Compound & Space group & System & Theory & Remark & Surface energy per unit area [J/m^2] \\
\hline
CdSn$_{4}$Se$_{5}$ (100) & I4/m & film thickness 18.6 Å & HSE06 & doubtful: it includes the strain energy of another functional's geometry & 0.2 \\